We ran r2SCAN+rVV10 on tetrakis(ethylmethylamido)hafnium adsorbed on surface-hydroxylated (-111)-oriented monoclinic HfO<sub>2</sub> carrying 2.3 terminally bound and 2.3 bridged OH per nm² (1.31 nm² supercell) (remark: not checked against measurements) and found that its molecular adsorption energy (negative if bound) is -2.50 eV.